Calculated properties

formula, symmetry, case, functional, remark, electron affinity (EA) [eV], experiment
chalcopyrite ZnSnAs2, I-42d, "(110) surface, 8.3 Å film", optB88-vdW, -, 4.37, -
cubic magnesium stannide, -, "(111) surface, 3.9 Å film", DFT-PBE, -, 3.37, -
β-cristobalite silicon dioxide, I-42d, "(110) surface, 7.1 Å film", revPBE+D3(BJ), -, 4.29, SiO2 (amorphous): electron affinity 0.9 eV (298 K)
zinc tin nitride (ZnSnN2), R3m, "(11-20) surface, 3.4 Å film", DFT-PBE, -, 4.52, -
arsenopyrite (iron sulfarsenide), -, "(001) surface, 5.3 Å film", LAK, doubtful, 5.00, -
ordered Cd0.5Hg0.5Se, P3m1, "(11-20) surface, 8.8 Å film", DFT-PBE, -, 4.60, -
ordered Zr0.5Ti0.5O2, -, "(100)-oriented film, about 10 Å thick", DFT-PBE, -, 4.11, -
ordered Sn0.5Ge0.5O2, Cmmm, "(010) surface, 13.1 Å film", DFT-PBEsol, -, 6.50, -